Computed values

[r2SCAN ΔSCF on r2SCAN+rVV10 geometries] θ-TaN(0001), with a full layer of NH in the places of the next N, surface Ta atom (bonded to 6 N; 1.2 Å below the surface's top heavy atom; one of 12 alike) (remark: its lab check passed, but had no case like this; an idealized termination; the slab is probably too thin, so it may be 0.4 eV off): EB(Ta 4f7/2) − EB(substrate Ta 4f7/2) = -1.30 eV, initial-state contribution to the Ta 4f7/2 core-level shift relative to the substrate peak = -1.04 eV, relaxation contribution to the Ta 4f7/2 chemical shift with respect to the substrate peak = -0.26 eV